First-principles data

LaScO3 crystallizing in the ilmenite structure type, R-3 phase, no external stress by r²SCAN+rVV10 (remark: not checked against measurements; the ilmenite-type cell's phonons weren't tested) -> shortest lattice constant 5.678 Å, middle lattice constant 5.678 Å, longest lattice constant 15.273 Å, volume per formula unit 71.07 Å³, largest displacement from an ideal site 0.14 Å
rutile TiO2 with 3 Sc for Ti and 1 interstitial Sc in 16 formula units, lowest arrangement found, stress-free, space group P1, the ideal rutile cell's axes a ≤ b, single domain at 0 K and fixed strain by r²SCAN+rVV10 with PBEsol's Born charges and ε∞ (remark: this method missed its lab check; the rutile cell can't hold a distortion that may lower it; undoped rutile TiO2 comes out much too soft) -> lowest principal static permittivity 31.7, middle principal static permittivity 52.6, highest principal static permittivity 68.3